First-principles data

bare Co(0001) substrate, ordered monolayer of the sulfonic acid C10H5F17O3S (R-SO3H → RSO3* + ½ H2, R = 1H,1H,2H,2H-perfluorodecyl) by r2SCAN+rVV10 on rev-vdW-DF2 geometries (remark: not checked against measurements; a small difference, which magnifies errors) → grafting energy per additional molecule between grafting densities of 2.72 and 3.17 nm⁻² (negative = favourable) -2.7 eV, grafting energy per additional molecule between grafting densities of 3.17 and 3.81 nm⁻² (negative = favourable) -2.9 eV